With rSCAN, we obtain for TaRuS$_4$ (P2$_1$/c) (pressurized to 15 GPa) a density of states within about 0.4 eV of the Fermi level of 0.428 states/eV per atom.
Calculations on FeGe2Te2Se (P1) with DFT (LDA) (remark: not the ground state) yield a density of states within about 0.4 eV of the Fermi level of 0.807 states/eV per atom, a spin polarisation near the Fermi level of -46.62 % and a largest spin moment on one atom of 2.670 μB.